Computed values

Q: What does DFT (r2SCAN) give for Ni6VTi (space group P-6m2, No. 187)?
A: The reflectance (450 nm) is 68 %, the reflectance (550 nm) is 64 %, the reflectance (633 nm) is 65 % and the reflectance (650 nm) is 65 %.

Task: estimate the DFT (r2SCAN) result for ordered Zr0.5Ti1.5Ru (space group P4/mmm, No. 123).
Answer: reflectance (450 nm) 58 %, reflectance (550 nm) 56 %, reflectance (633 nm) 59 % and reflectance (650 nm) 59 %

Task: estimate the DFT (r2SCAN) result for Mg2AgGa2 (space group P4/mbm).
Answer: reflectance (450 nm) 72 %, reflectance (550 nm) 64 %, reflectance (633 nm) 58 % and reflectance (650 nm) 62 %

Task: estimate the DFT (r2SCAN) result for Ca3Au3Zn2 (space group Cmcm).
Answer: reflectance (450 nm) 65 %, reflectance (550 nm) 65 %, reflectance (633 nm) 69 % and reflectance (650 nm) 70 %

Task: estimate the DFT (r2SCAN) result for Ga3ZnAu4Y2 (space group P-4m2, No. 115).
Answer: reflectance (450 nm) 46 %, reflectance (550 nm) 50 %, reflectance (633 nm) 65 % and reflectance (650 nm) 67 %

Task: estimate the DFT (r2SCAN) result for Fe4ScB (space group P6/mmm, No. 191).
Answer: reflectance (450 nm) 54 %, reflectance (550 nm) 58 %, reflectance (633 nm) 58 % and reflectance (650 nm) 59 %

Task: estimate the r2SCAN+rVV10 result for PtSr4 (space group Cmce, No. 64).
Answer: reflectance (450 nm) 53 %, reflectance (550 nm) 63 %, reflectance (633 nm) 63 % and reflectance (650 nm) 64 %

Task: estimate the DFT (r2SCAN) result for GdRhPt (space group Imma).
Answer: reflectance (450 nm) 59 %, reflectance (550 nm) 60 %, reflectance (633 nm) 62 % and reflectance (650 nm) 62 %

Q: What does DFT (r2SCAN) give for ordered Ta2.5Nb0.5Ir (space group P-4m2, No. 115)?
A: The reflectance (450 nm) is 67 %, the reflectance (550 nm) is 62 %, the reflectance (633 nm) is 61 % and the reflectance (650 nm) is 61 %.

Task: estimate the r2SCAN+rVV10 result for La3NTeSe (space group P21/m, No. 11).
Answer: reflectance (450 nm) 21 %, reflectance (550 nm) 18 %, reflectance (633 nm) 15 % and reflectance (650 nm) 15 %

Task: estimate the DFT (r2SCAN) result for Al2Sc2Ge2C (space group I4/mmm, No. 139).
Answer: reflectance (450 nm) 47 %, reflectance (550 nm) 51 %, reflectance (633 nm) 54 % and reflectance (650 nm) 54 %

Task: estimate the DFT (r2SCAN) result for InCuSr (space group C2/m, No. 12).
Answer: reflectance (450 nm) 45 %, reflectance (550 nm) 60 %, reflectance (633 nm) 60 % and reflectance (650 nm) 61 %